Computed values

When AgCuIn2Se4 [I-42m] is calculated with MACE-MPA-0 (machine-learned potential), the polycrystalline shear modulus in the Voigt-Reuss-Hill approximation is 14.19 GPa, the aggregate Young's modulus Y (VRH) is 38.64 GPa, the elastic stiffness constant C11 is 56.88 GPa, the elastic stiffness constant C12 is 42.29 GPa, the elastic stiffness constant C13 is 40.34 GPa and the elastic stiffness constant C33 is 57.71 GPa.

When WCoNi2Ge2 [No. 99] is calculated with PET-OMat-S (machine-learned potential), the polycrystalline shear modulus in the Voigt-Reuss-Hill approximation is 41.76 GPa, the aggregate Young's modulus Y (VRH) is 116.2 GPa, the elastic stiffness constant C11 is 206.2 GPa, the elastic stiffness constant C12 is 175.2 GPa, the elastic stiffness constant C13 is 144.5 GPa and the elastic stiffness constant C33 is 265.9 GPa.